Computed values

At the LDA on r2SCAN+rVV10 geometries level, a short-circuited TiN(111)/Hf0.5Zr0.5O2(001)/TiN(111) capacitor with a polar Pca2_1 film and Ti-terminated electrodes (8 cation planes thick, ordered alloy, rock-salt TiN strained to fit the film, abrupt single-domain model, polarization counted from cubic fluorite, with Nb in place of all the outermost cations and 1/2 O added for each outermost cation at its top interface) (remark: not checked against measurements) shows a ΔΦBn (mean of top and bottom interfaces, up minus down polarization) of 0.12 eV and an energy of the up-polarized state relative to the down-polarized state of -0.28 J m⁻².